Relaxed structures from a DFT study of interstitial O near the interface of SiO2 on Si0.5Ge0.5(001) strained to Si

They can include metastable forms and reference structures, such as a clean host or a free molecule. Learned potentials proposed many of the starting structures, and made any amorphous part.

A periodic cell (Ge44H6O70Si89), relaxed in r2SCAN:
209
Lattice="10.8886 0 0 0 10.8886 0 0.5626 0.159 30.5215" pbc="T T T"
O 2.867 8.155 0.138
O 8.379 2.668 0.263
Si 4.387 4.133 0.645
Si 1.695 7.082 0.594
Si 3.938 9.316 0.63
Si 1.312 1.227 0.702
Si 9.138 9.089 0.749
Si 7.285 1.54 0.773
Si 7.499 7.341 0.765
Si 9.448 3.777 0.859
Si 2.797 5.391 1.876
Ge 5.622 8.225 1.946
Si 8.31 5.491 2.004
Ge 0.139 8.225 1.967
Si 2.812 10.875 2.001
Ge 5.717 2.79 2.055
Si 8.284 10.814 2.115
Ge 0.113 2.624 2.181
Ge 4.206 6.761 3.307
Ge 4.217 1.381 3.362
Si 1.534 4.079 3.4
Ge 9.714 6.787 3.431
Si 1.49 9.55 3.428
Si 7.017 4.155 3.474
Si 6.881 9.551 3.482
Ge 9.623 1.256 3.559
Si 2.878 8.174 4.739
Si 2.892 2.764 4.79
Ge 5.557 5.433 4.83
Si 8.31 8.193 4.791
Si 8.324 2.76 4.85
Ge 0.173 5.394 4.853
Ge 0.149 10.805 4.93
Ge 5.535 10.895 4.87
Ge 1.551 1.383 6.22
Ge 6.967 1.394 6.245
Si 4.199 4.083 6.236
Ge 1.573 6.816 6.212
Ge 6.976 6.826 6.214
Si 4.157 9.509 6.213
Si 9.665 4.065 6.253
Si 9.615 9.483 6.272
Si 2.875 5.425 7.638
Si 8.303 5.412 7.607
Ge 0.155 8.17 7.639
Ge 5.58 8.215 7.623
Si 2.843 10.855 7.619
Si 8.295 10.867 7.64
Ge 0.164 2.745 7.659
Ge 5.592 2.775 7.655
Ge 4.183 1.359 9.005
Si 1.553 4.083 9.046
Ge 9.652 6.764 9.021
Si 1.516 9.534 9.041
Si 6.951 9.549 9.042
Ge 9.642 1.352 9.058
Si 6.992 4.106 9.05
Ge 4.211 6.815 9.052
Si 2.893 2.747 10.437
Ge 11.038 5.384 10.442
Si 2.862 8.217 10.441
Si 8.306 8.172 10.379
Ge 5.554 10.894 10.433
Si 8.319 2.77 10.457
Ge 5.611 5.428 10.463
Ge 11.035 10.853 10.472
Ge 6.912 1.425 11.837
Ge 1.538 6.791 11.825
Si 9.597 9.49 11.796
Ge 1.572 1.366 11.856
Si 4.223 4.084 11.85
Si 9.685 4.064 11.882
Ge 7.021 6.821 11.86
Si 4.175 9.579 11.85
Si 8.222 10.838 13.126
Si 2.9 5.42 13.231
Ge 10.962 8.131 13.188
Ge 5.599 8.255 13.186
Ge 11.091 2.732 13.282
Ge 5.566 2.804 13.345
Si 8.361 5.418 13.27
Si 2.876 10.897 13.325
Ge 9.609 1.234 14.488
Si 1.457 9.447 14.546
Ge 4.264 6.85 14.583
Si 6.924 9.591 14.626
Si 1.621 4.09 14.673
Si 7.044 4.13 14.707
Ge 9.669 6.777 14.74
Ge 4.187 1.423 14.816
Si 2.813 8.168 15.937
Si 10.936 10.72 15.867
Si 8.394 2.65 15.953
Ge 5.81 5.682 16.042
Si 8.309 8.299 15.99
Ge 11.157 5.408 16.107
Ge 5.639 10.92 16.168
Si 3.057 3.008 16.255
O 1.048 0.948 16.53
Si 10.082 3.628 17.235
Si 3.869 9.737 17.279
Si 7.351 1.171 17.442
Si 4.3 4.603 17.391
Si 1.884 6.591 17.407
Si 9.461 9.735 17.391
Ge 6.712 7.431 17.51
Si 0.8 2.021 17.72
O 2.303 2.655 17.725
H 2.909 10.731 17.821
O 3.125 5.641 17.913
O 8.432 10.914 17.933
H 9.605 4.018 18.569
O 6.878 2.041 18.739
O 5.149 4.055 18.672
O 1.2 7.245 18.729
O 9.998 8.875 18.683
Si 5.171 8.709 18.827
O 0.354 1.184 19.036
O 7.348 6.978 19.154
Si 6.419 3.424 19.455
Si 10.714 7.643 19.479
O 7.676 4.446 19.596
O 9.788 6.307 19.585
O 5.891 9.924 19.674
O 4.624 7.642 19.941
Si 8.239 5.939 19.971
Si 10.982 1.263 20.63
O 5.894 3.059 20.926
O 11.125 8.188 20.947
O 9.396 1.226 21.008
O 0.738 2.651 21.112
Si 5.689 10.409 21.213
O 4.654 0.752 21.348
O 0.761 10.822 21.293
O 3.31 2.97 21.534
O 8.153 6.124 21.581
Si 4.652 7.651 21.566
Si 4.749 2.311 21.779
O 7.099 10.931 21.764
O 1.682 5.002 21.887
Si 10.985 9.474 21.914
Si 1.83 3.379 22.048
O 3.15 7.289 22.043
O 5.101 9.141 22.043
Si 8.638 0.292 22.105
O 9.401 9.753 22.142
O 5.67 6.572 22.2
Si 7.081 6.037 22.784
Si 2.411 6.093 22.834
O 5.221 2.465 23.323
O 6.967 4.499 23.281
O 0.794 9.17 23.334
O 8.727 0.998 23.55
O 1.512 2.859 23.542
O 3.551 5.262 23.634
O 1.391 6.694 23.928
O 7.533 6.956 24.042
Si 6.181 3.428 24.203
H 1.927 3.273 24.306
Si 0.639 8.02 24.459
O 9.98 7.656 24.664
Si 8.114 1.175 25.027
O 7.185 2.497 25.056
Si 3.919 5.098 25.189
O 5.287 4.26 25.263
Si 8.571 7.188 25.263
O 7.255 10.736 25.423
O 2.687 4.235 25.807
O 4.08 6.55 25.862
O 1.258 8.525 25.852
O 9.356 1.411 26.036
O 8.751 5.778 26.057
O 5.494 8.798 26.23
O 8.037 8.346 26.274
H 2.747 10.537 26.256
Si 6.935 9.525 26.457
O 0.772 2.668 26.69
Si 4.572 7.656 26.937
Si 2.111 9.394 26.92
Si 2.043 3.56 27.127
Si 10.171 2.212 27.171
O 9.37 3.583 27.53
Si 8.992 5.165 27.534
O 3.265 8.407 27.533
O 3.164 2.626 27.816
O 6.942 10.184 27.942
O 5.319 4.173 27.954
O 1.655 4.758 28.126
O 5.428 6.851 28.064
O 1.119 9.95 28.076
O 10.211 6.016 28.215
O 5.41 1.466 28.265
O 10.362 1.167 28.401
O 7.63 5.358 28.376
Si 4.596 2.835 28.53
Si 6.045 5.463 28.635
Si 6.178 0.241 29.008
Si 0.608 5.528 29.079
Si 11.031 10.742 29.091
O 9.918 9.718 29.688
O 1.424 6.732 29.786
O 5.11 10.219 29.822
H 7.76 7.277 29.855
O 7.263 0.92 29.986
O 4.421 3.134 30.117
H 2.425 2.266 30.194
O 10.936 4.472 30.154
O 5.767 5.387 30.238
O 0.945 0.302 30.418

A periodic cell (Ge44H6O70Si89), relaxed in r2SCAN:
209
Lattice="10.8886 0 0 0 10.8886 0 0.5626 0.159 30.5215" pbc="T T T"
O 2.87 8.158 0.146
O 8.386 2.672 0.261
Si 1.702 7.086 0.608
Si 3.934 9.322 0.645
Si 1.313 1.213 0.718
Si 4.379 4.141 0.664
Si 9.137 9.082 0.749
Si 7.286 1.551 0.769
Si 7.499 7.334 0.758
Si 9.462 3.768 0.871
Si 2.792 5.392 1.888
Ge 5.624 8.22 1.939
Si 8.316 5.487 1.997
Ge 0.14 8.226 1.969
Si 2.812 10.871 2.019
Ge 5.721 2.793 2.055
Si 8.28 10.813 2.103
Ge 0.113 2.608 2.194
Ge 4.208 6.76 3.303
Ge 4.224 1.381 3.362
Si 1.533 4.072 3.4
Ge 9.719 6.783 3.424
Si 1.489 9.545 3.435
Si 7.024 4.152 3.469
Si 6.884 9.548 3.471
Ge 9.617 1.243 3.559
Si 2.882 8.167 4.737
Si 2.896 2.76 4.783
Si 8.324 2.754 4.844
Ge 0.173 5.388 4.846
Ge 5.559 5.428 4.817
Si 8.313 8.189 4.775
Ge 0.146 10.798 4.928
Ge 5.541 10.889 4.862
Ge 1.554 1.377 6.204
Ge 6.969 1.387 6.236
Si 4.201 4.081 6.222
Si 9.667 4.058 6.241
Ge 1.574 6.808 6.203
Ge 6.981 6.819 6.189
Si 4.168 9.499 6.204
Si 9.614 9.475 6.261
Ge 0.168 2.738 7.64
Ge 5.591 2.772 7.636
Si 2.878 5.417 7.625
Si 8.301 5.409 7.583
Ge 0.154 8.162 7.622
Ge 5.597 8.198 7.606
Si 2.848 10.847 7.595
Si 8.298 10.859 7.627
Ge 9.648 1.347 9.037
Ge 4.185 1.351 8.978
Si 1.552 4.074 9.027
Si 6.992 4.104 9.023
Ge 4.225 6.8 9.031
Ge 9.644 6.76 8.996
Si 1.522 9.526 9.011
Si 6.965 9.531 9.026
Si 2.892 2.731 10.409
Si 8.316 2.766 10.42
Ge 11.027 5.38 10.405
Si 2.876 8.211 10.4
Si 8.323 8.167 10.379
Ge 11.05 10.848 10.441
Ge 5.555 10.872 10.391
Ge 5.616 5.412 10.453
Ge 1.577 1.355 11.836
Ge 6.925 1.39 11.778
Si 4.23 4.04 11.825
Si 9.672 4.064 11.842
Ge 1.556 6.771 11.759
Ge 7.011 6.824 11.842
Si 9.646 9.483 11.786
Si 4.17 9.58 11.815
Si 8.255 10.842 13.083
Ge 11.081 2.732 13.23
Si 2.888 5.391 13.165
Si 8.348 5.411 13.238
Ge 11.069 8.149 13.162
Ge 5.579 8.268 13.156
Ge 5.549 2.702 13.299
Si 2.882 10.887 13.312
Ge 9.623 1.249 14.467
Ge 4.194 6.856 14.5
Si 1.605 4.077 14.617
Si 6.984 4.078 14.608
Ge 9.704 6.816 14.641
Si 1.525 9.457 14.608
Si 6.918 9.633 14.556
Ge 4.166 1.37 14.852
Si 8.394 2.694 15.895
Ge 5.745 5.666 15.874
Si 8.282 8.334 15.883
Si 10.936 10.729 15.854
Ge 11.143 5.41 16.032
Si 2.898 8.158 16.017
Si 3.012 3.007 16.218
Ge 5.692 10.907 16.191
O 1.059 0.888 16.608
Ge 7.758 6.347 16.98
Si 10.054 3.668 17.214
Si 4.249 4.631 17.306
Si 9.412 9.77 17.331
Si 7.372 1.258 17.415
Si 1.825 6.578 17.383
Si 4.426 9.285 17.412
Si 0.768 2.033 17.724
O 2.267 2.683 17.701
O 3.082 5.646 17.89
O 8.425 10.973 17.903
H 3.582 10.075 18.365
H 9.559 4.08 18.546
O 5.065 4.044 18.583
O 9.992 8.974 18.64
O 6.953 2.183 18.709
O 1.022 7.122 18.697
O 11.181 1.252 19.066
O 6.995 7.308 19.105
Si 5.661 8.303 19.19
Si 6.344 3.521 19.404
Si 10.604 7.705 19.443
O 7.438 4.718 19.594
O 9.465 6.551 19.606
O 6.083 9.715 19.919
Si 7.922 6.222 19.969
O 4.688 7.504 20.226
Si 10.896 1.274 20.653
O 5.815 3.128 20.865
O 11.096 8.208 20.899
O 9.307 1.199 21.035
O 4.68 0.774 21.249
O 0.632 2.652 21.187
Si 5.67 10.391 21.343
O 0.694 10.833 21.297
O 3.235 2.939 21.506
O 7.787 6.429 21.562
Si 4.705 2.33 21.716
Si 4.511 7.696 21.827
O 1.597 4.983 21.915
Si 10.942 9.466 21.898
O 7.03 10.937 22.004
Si 1.773 3.359 22.074
O 9.351 9.714 22.133
Si 8.609 0.265 22.177
O 2.981 7.328 22.168
O 4.916 9.228 22.198
O 5.461 6.688 22.652
Si 2.276 6.07 22.9
Si 6.951 6.134 22.913
O 6.95 4.547 23.25
O 5.194 2.497 23.254
O 0.768 9.144 23.303
O 8.823 0.949 23.62
O 1.513 2.833 23.577
O 3.426 5.229 23.669
O 1.239 6.646 23.991
Si 6.163 3.44 24.146
O 7.557 6.969 24.149
H 1.961 3.236 24.328
Si 0.609 8.053 24.482
O 9.948 7.792 24.772
Si 8.107 1.169 25.046
O 7.169 2.487 24.971
O 5.277 4.269 25.217
Si 3.891 5.083 25.199
Si 8.58 7.225 25.367
O 7.238 10.732 25.437
O 2.701 4.188 25.842
O 1.321 8.588 25.814
O 4.055 6.538 25.868
O 9.288 1.437 26.111
O 8.811 5.804 26.118
O 5.469 8.798 26.218
H 2.797 10.583 26.315
O 8.002 8.349 26.385
Si 6.899 9.535 26.485
O 0.742 2.661 26.703
Si 4.553 7.655 26.933
Si 2.133 9.429 26.931
Si 10.148 2.222 27.22
Si 2.008 3.553 27.151
O 3.258 8.412 27.546
O 9.376 3.602 27.597
Si 8.985 5.178 27.598
O 3.104 2.623 27.882
O 5.251 4.192 27.955
O 6.889 10.205 27.958
O 1.603 4.788 28.096
O 5.412 6.862 28.064
O 1.11 9.962 28.067
O 5.379 1.49 28.27
O 10.164 6.038 28.328
O 10.359 1.174 28.441
O 7.585 5.342 28.377
Si 4.554 2.848 28.554
Si 6.005 5.467 28.639
Si 6.144 0.271 29.023
Si 0.603 5.533 29.114
Si 11.033 10.739 29.105
O 9.921 9.707 29.687
O 1.439 6.732 29.799
H 7.759 7.272 29.849
O 5.081 10.257 29.846
O 7.248 0.949 29.979
O 4.411 3.139 30.141
H 2.422 2.253 30.212
O 10.989 4.447 30.187
O 5.739 5.398 30.241
O 0.957 0.278 30.432

A periodic cell (Ge44H6O70Si89, charge +1, net moment 1 μB), relaxed in r2SCAN:
209
Lattice="10.8886 0 0 0 10.8886 0 0.5626 0.159 30.5215" pbc="T T T"
O 2.877 8.175 0.158
O 8.377 2.684 0.271
Si 4.386 4.097 0.623
Si 1.722 7.086 0.593
Si 3.954 9.331 0.63
Si 1.316 1.204 0.673
Si 9.146 9.059 0.737
Si 7.299 1.535 0.758
Si 7.489 7.332 0.755
Si 9.441 3.781 0.893
Si 2.81 5.381 1.862
Ge 5.624 8.225 1.943
Ge 5.705 2.762 2.044
Si 8.286 5.494 2.017
Ge 0.138 8.209 1.966
Si 2.821 10.889 2
Si 8.3 10.805 2.097
Ge 0.119 2.601 2.17
Ge 4.196 6.766 3.284
Ge 4.209 1.388 3.364
Si 1.524 4.082 3.37
Ge 9.698 6.793 3.426
Si 1.479 9.561 3.401
Ge 9.617 1.257 3.543
Si 6.983 4.154 3.454
Si 6.88 9.565 3.459
Si 2.863 8.181 4.72
Si 2.876 2.779 4.781
Si 8.305 2.769 4.831
Ge 0.164 5.396 4.833
Ge 5.536 5.446 4.819
Si 8.297 8.21 4.783
Ge 0.139 10.807 4.92
Ge 5.533 10.903 4.858
Ge 1.524 1.402 6.194
Ge 6.945 1.415 6.224
Si 4.171 4.11 6.216
Si 9.641 4.083 6.22
Ge 1.546 6.833 6.183
Ge 6.943 6.852 6.184
Si 4.141 9.523 6.178
Si 9.592 9.507 6.256
Ge 5.566 2.801 7.636
Ge 11.021 2.765 7.638
Si 8.274 5.442 7.569
Si 2.847 5.453 7.626
Ge 5.549 8.237 7.61
Ge 11.021 8.188 7.622
Si 2.827 10.871 7.584
Si 8.272 10.898 7.63
Ge 4.152 1.38 8.961
Ge 9.605 1.394 9.04
Si 1.511 4.115 9.013
Si 6.954 4.159 9.009
Ge 9.603 6.797 8.98
Ge 4.167 6.854 9.032
Si 1.492 9.567 8.999
Si 6.915 9.584 9.013
Si 2.857 2.766 10.389
Si 8.275 2.833 10.424
Ge 10.98 5.42 10.403
Ge 5.576 5.477 10.441
Si 8.27 8.211 10.352
Si 2.814 8.257 10.431
Ge 5.517 10.93 10.413
Ge 11.02 10.892 10.434
Si 9.582 9.533 11.742
Ge 1.535 1.413 11.822
Ge 6.861 1.502 11.784
Si 4.176 4.106 11.783
Ge 1.45 6.837 11.781
Ge 6.965 6.89 11.833
Si 4.129 9.626 11.827
Si 9.632 4.118 11.858
Si 8.224 10.932 13.019
Si 2.799 5.415 13.123
Ge 11.045 2.778 13.249
Si 8.307 5.49 13.24
Ge 10.902 8.18 13.191
Ge 5.546 8.317 13.188
Ge 5.505 2.857 13.317
Si 2.83 10.953 13.304
Ge 4.133 6.827 14.439
Ge 9.582 1.281 14.456
Si 1.415 9.51 14.526
Si 6.916 9.76 14.508
Si 1.538 4.15 14.643
Si 6.989 4.196 14.66
Ge 9.561 6.859 14.746
Ge 4.104 1.501 14.797
Si 2.788 8.187 15.85
Si 8.378 2.736 15.885
Ge 5.649 5.701 15.943
Si 8.162 8.427 15.936
Si 10.876 10.746 15.866
Ge 5.656 0.195 16.093
Ge 11.081 5.477 16.084
Si 2.964 3.071 16.241
O 1.003 0.931 16.574
Si 4.459 9.277 17.002
Ge 6.274 7.692 17.13
Si 10.031 3.681 17.227
Si 7.346 1.329 17.42
Si 4.195 4.666 17.384
Si 1.817 6.673 17.361
Si 9.35 9.795 17.386
Si 0.738 2.036 17.735
O 2.23 2.694 17.708
O 8.389 0.149 17.917
O 3.031 5.71 17.9
H 3.967 9.556 18.376
H 9.466 4.079 18.53
O 6.94 2.29 18.681
O 5.029 4.118 18.667
O 1.086 7.328 18.652
O 9.869 8.924 18.677
O 11.182 1.211 19.052
Si 6.361 3.615 19.436
Si 6.232 8.088 19.407
O 7.45 4.838 19.541
Si 10.634 7.713 19.464
O 9.715 6.368 19.634
O 6.168 9.696 19.752
O 4.921 7.404 20.101
O 7.52 7.49 20.176
Si 8.257 6.054 20.29
Si 10.985 1.271 20.659
O 5.914 3.155 20.909
O 11.105 8.236 20.915
O 4.803 0.722 21.142
O 9.409 1.233 21.071
O 0.776 2.649 21.115
Si 5.797 10.334 21.212
O 0.786 10.834 21.305
O 3.357 2.861 21.534
Si 4.83 2.25 21.709
Si 4.774 7.568 21.715
O 1.772 4.952 21.888
O 8.31 5.747 21.875
Si 11.02 9.486 21.934
O 7.138 10.91 21.879
Si 1.895 3.327 22.054
O 3.245 7.232 22.093
O 5.141 9.116 22.079
Si 8.676 0.301 22.189
O 9.453 9.772 22.235
O 5.794 6.537 22.43
Si 2.475 6.038 22.856
Si 7.16 5.9 23.016
O 5.314 2.295 23.256
O 0.866 9.124 23.319
O 1.571 2.81 23.547
O 8.77 1.034 23.62
O 6.919 4.412 23.577
O 3.6 5.196 23.665
O 1.439 6.649 23.928
O 7.642 6.9 24.188
Si 6.109 3.23 24.311
H 1.865 3.294 24.326
Si 0.728 7.996 24.467
O 10.079 7.653 24.767
Si 8.14 1.087 25.098
O 7.093 2.31 25.196
Si 3.891 4.994 25.228
O 5.078 3.922 25.344
Si 8.698 7.131 25.381
O 7.387 10.574 25.434
O 2.544 4.316 25.831
O 1.406 8.525 25.822
O 4.221 6.419 25.902
O 9.362 1.368 26.118
O 8.883 5.688 26.109
O 5.59 8.697 26.236
O 8.14 8.241 26.434
H 2.883 10.52 26.357
Si 7.023 9.419 26.507
O 0.795 2.606 26.731
Si 2.222 9.351 26.944
Si 4.661 7.57 26.951
Si 2.046 3.529 27.148
Si 10.204 2.153 27.234
O 3.351 8.323 27.538
O 9.43 3.524 27.644
Si 9.075 5.109 27.599
O 3.247 2.622 27.725
O 5.429 4.146 27.97
O 6.971 10.137 27.966
O 5.509 6.819 28.12
O 1.195 9.872 28.096
O 1.7 4.649 28.248
O 5.454 1.445 28.255
O 10.287 5.987 28.25
O 7.718 5.338 28.439
O 10.426 1.1 28.451
Si 4.649 2.823 28.492
Si 6.13 5.431 28.672
Si 6.209 0.221 29
Si 0.666 5.506 29.128
Si 11.094 10.66 29.099
O 9.961 9.645 29.677
O 1.488 6.737 29.774
H 7.749 7.281 29.846
O 5.126 10.229 29.83
O 7.296 0.904 29.977
H 2.389 2.229 30.13
O 4.406 3.126 30.078
O 10.965 4.525 30.252
O 5.824 5.344 30.272
O 0.99 0.207 30.449

A periodic cell (Ge44H6O70Si89), relaxed in r2SCAN:
209
Lattice="10.8886 0 0 0 10.8886 0 0.5626 0.159 30.5215" pbc="T T T"
O 2.866 8.158 0.144
O 8.378 2.672 0.264
Si 1.695 7.086 0.603
Si 3.933 9.32 0.64
Si 1.315 1.216 0.711
Si 4.38 4.138 0.658
Si 7.282 1.547 0.773
Si 7.498 7.339 0.765
Si 9.136 9.087 0.753
Si 9.451 3.775 0.865
Si 2.791 5.393 1.883
Ge 5.621 8.223 1.944
Si 8.311 5.491 2.003
Ge 0.138 8.227 1.972
Si 2.813 10.874 2.015
Ge 5.716 2.792 2.058
Si 8.28 10.815 2.112
Ge 0.111 2.616 2.183
Ge 4.205 6.762 3.307
Ge 4.221 1.382 3.366
Si 1.53 4.075 3.4
Ge 9.715 6.785 3.43
Si 1.489 9.549 3.435
Si 7.019 4.155 3.474
Si 6.881 9.55 3.479
Ge 9.62 1.252 3.559
Si 2.879 8.172 4.741
Si 2.891 2.763 4.787
Si 8.324 2.759 4.849
Ge 5.556 5.431 4.825
Si 8.311 8.192 4.785
Ge 0.171 5.39 4.851
Ge 0.146 10.804 4.929
Ge 5.537 10.893 4.87
Ge 1.551 1.381 6.214
Ge 6.967 1.393 6.241
Si 4.198 4.082 6.23
Ge 1.571 6.813 6.207
Ge 6.978 6.823 6.202
Si 4.161 9.505 6.213
Si 9.665 4.062 6.25
Si 9.614 9.48 6.267
Ge 5.589 2.773 7.646
Si 2.876 5.422 7.631
Si 8.3 5.412 7.598
Ge 0.154 8.168 7.632
Ge 5.59 8.206 7.617
Si 2.842 10.853 7.611
Si 8.296 10.865 7.633
Ge 0.166 2.742 7.652
Ge 9.644 1.348 9.047
Ge 4.183 1.355 8.996
Si 1.555 4.08 9.036
Si 6.986 4.107 9.038
Ge 4.217 6.807 9.04
Ge 9.647 6.765 9.01
Si 1.519 9.53 9.03
Si 6.96 9.542 9.035
Si 2.894 2.744 10.426
Si 8.311 2.766 10.432
Ge 11.038 5.388 10.421
Si 2.876 8.215 10.424
Si 8.316 8.174 10.382
Ge 5.55 10.875 10.414
Ge 5.607 5.421 10.463
Ge 11.039 10.849 10.459
Ge 1.577 1.358 11.84
Ge 6.909 1.405 11.803
Si 9.675 4.068 11.842
Ge 1.554 6.788 11.793
Ge 7.004 6.834 11.849
Si 9.624 9.484 11.801
Si 4.176 9.575 11.849
Si 4.222 4.067 11.851
Si 8.225 10.838 13.101
Ge 11.076 2.732 13.229
Si 2.885 5.412 13.214
Si 8.355 5.424 13.226
Ge 11.034 8.146 13.184
Ge 5.59 8.257 13.206
Ge 5.55 2.742 13.326
Si 2.878 10.896 13.323
Ge 9.617 1.241 14.449
Si 1.588 4.071 14.63
Si 7.049 4.081 14.618
Ge 4.216 6.854 14.586
Si 1.513 9.452 14.598
Si 6.926 9.622 14.625
Ge 9.71 6.769 14.662
Ge 4.178 1.379 14.851
Si 10.94 10.748 15.84
Si 8.404 2.663 15.899
Ge 5.77 5.561 15.945
Si 8.396 8.311 15.897
Si 2.878 8.214 16.047
Ge 11.141 5.396 16.059
Si 2.991 2.988 16.219
Ge 5.621 10.885 16.24
O 1.015 0.977 16.549
Ge 6.578 7.494 17.066
Si 10.033 3.667 17.236
Si 4.199 4.6 17.34
Si 7.332 1.245 17.404
Si 1.817 6.605 17.378
Si 9.438 9.808 17.354
Si 4.055 9.596 17.552
Si 0.751 2.051 17.736
O 2.251 2.693 17.714
O 3.064 5.66 17.884
O 8.411 10.98 17.895
H 3.043 10.598 18.034
H 9.49 4.108 18.535
O 4.973 3.99 18.631
O 6.924 2.189 18.683
O 1.025 7.156 18.692
O 10.016 9.027 18.669
O 11.183 1.215 19.047
Si 5.512 8.437 19.04
O 6.98 7.356 19.212
Si 6.324 3.529 19.38
O 7.401 4.753 19.425
O 9.442 6.54 19.436
Si 10.584 7.703 19.42
O 6.092 9.77 19.833
Si 7.924 6.217 19.919
O 4.597 7.569 20.093
Si 10.934 1.231 20.644
O 5.89 3.149 20.877
O 11.025 8.138 20.914
O 9.35 1.189 21.041
O 4.715 0.79 21.222
O 0.712 2.594 21.167
Si 5.697 10.395 21.277
O 0.708 10.764 21.259
O 3.302 2.963 21.491
O 7.928 6.28 21.534
Si 4.764 2.338 21.707
Si 4.533 7.69 21.705
O 1.63 4.955 21.922
Si 10.934 9.422 21.893
O 7.052 10.931 21.958
Si 1.83 3.333 22.062
O 3.023 7.304 22.129
O 4.952 9.211 22.117
Si 8.622 0.263 22.171
O 9.357 9.71 22.157
O 5.535 6.657 22.442
Si 6.993 6.102 22.843
Si 2.328 6.056 22.881
O 5.237 2.475 23.253
O 6.954 4.539 23.268
O 0.778 9.106 23.291
O 8.812 0.959 23.611
O 1.581 2.789 23.56
O 3.491 5.233 23.652
O 1.301 6.628 23.985
O 7.542 6.974 24.088
Si 6.179 3.429 24.162
H 1.99 3.221 24.318
Si 0.62 8.013 24.469
O 9.958 7.715 24.727
Si 8.117 1.169 25.047
O 7.189 2.493 25
O 5.276 4.234 25.236
Si 3.909 5.078 25.194
Si 8.565 7.204 25.316
O 7.24 10.737 25.437
O 2.691 4.212 25.828
O 1.289 8.561 25.82
O 4.085 6.532 25.863
O 9.314 1.419 26.101
O 8.76 5.787 26.088
O 5.475 8.8 26.228
O 8.012 8.347 26.331
H 2.777 10.557 26.291
Si 6.911 9.531 26.474
O 0.753 2.667 26.704
Si 4.561 7.651 26.934
Si 2.12 9.407 26.921
Si 2.023 3.558 27.143
Si 10.158 2.219 27.211
O 3.252 8.395 27.533
O 9.37 3.595 27.574
Si 8.983 5.174 27.568
O 3.133 2.625 27.851
O 5.285 4.185 27.957
O 6.912 10.192 27.955
O 1.631 4.775 28.117
O 5.418 6.859 28.07
O 1.109 9.95 28.067
O 5.395 1.48 28.27
O 10.188 6.032 28.262
O 10.37 1.177 28.439
O 7.607 5.353 28.388
Si 4.575 2.844 28.544
Si 6.023 5.468 28.643
Si 6.159 0.257 29.018
Si 0.602 5.536 29.096
Si 11.037 10.737 29.102
O 9.92 9.713 29.692
O 1.425 6.737 29.794
O 5.09 10.241 29.836
H 7.759 7.277 29.855
O 7.253 0.933 29.987
O 4.415 3.138 30.131
H 2.422 2.257 30.202
O 10.952 4.468 30.169
O 5.75 5.395 30.245
O 0.965 0.275 30.427
